Task: estimate the DFT-r2SCAN result for Pb2FeNbO6 in P4/mmm.
Answer: near-Fermi-level density of states (DOS, window half-width ≈ 0.2 eV) 0.115 states/eV per atom, spin polarisation of the electronic states near the Fermi level -59.27 % and largest local magnetic moment (spin contribution) 3.992 Bohr magnetons
When PbFe0.5Nb0.5O3 (alloy, rhombohedral perovskite, R3) is measured, the ordered moment is 0.8 μB (polycrystal, for Fe, 77 K, neutron diffraction).

Q: What does DFT-HSE06 give for SrIrRhS6 in P312?
A: The near-Fermi-level density of states (DOS, window half-width ≈ 0.2 eV) is 0.331 states/eV per atom.

Q: What does DFT-r2SCAN give for Mn3Ni in Pm-3m (remark: doubtful: a missing or small moment may come from starting with too little spin, or none)?
A: The near-Fermi-level density of states (DOS, window half-width ≈ 0.2 eV) is 1.206 states/eV per atom.

Q: What does TM give for rocksalt InTe?
A: The near-Fermi-level density of states (DOS, window half-width ≈ 0.2 eV) is 0.479 states/eV per atom and the average band velocity magnitude at EF is 9.550 10⁵ m/s.

Q: What does r2SCAN+rVV10 give for ReMn2Ga in Fm-3m (remark: doubtful: the cells may be in different spin or electronic states, so their differences needn't come from the stated change)?
A: The near-Fermi-level density of states (DOS, window half-width ≈ 0.2 eV) is 0.515 states/eV per atom and the average band velocity magnitude at EF is 2.734 10⁵ m/s.

Q: What does BLYP give for BaCa2La in P4/mmm (remark: doubtful: it relaxed to a cell whose proportions differ from the given one's by over 8%)?
A: The near-Fermi-level density of states (DOS, window half-width ≈ 0.2 eV) is 1.321 states/eV per atom and the average band velocity magnitude at EF is 2.159 10⁵ m/s.

Task: estimate the DFT-HSE06 result for InAu2Sb in R-3m (+2.4% strain along the [1-100] axis, no transverse cell relaxation).
Answer: near-Fermi-level density of states (DOS, window half-width ≈ 0.2 eV) 0.395 states/eV per atom, average band velocity magnitude at EF 12.00 10⁵ m/s, energy relative to the unstrained structure 3.975 meV atom⁻¹ and tension-positive uniaxial stress 2.359 GPa

Task: estimate the optPBE-vdW result for TaAu2 in P6_3/mmc.
Answer: near-Fermi-level density of states (DOS, window half-width ≈ 0.2 eV) 0.695 states/eV per atom